First-principles data

1. MgYSn2 in P4/mmm, +2.25% shear strain between [001] and [110]: DFT (PBEsol) (remark: without LO-TO splitting) top zone-centre optical mode 212 cm⁻¹
2. Mg2Sn4Se5Te in P3m1: DFT-LDA ΔEf -0.57 eV per atom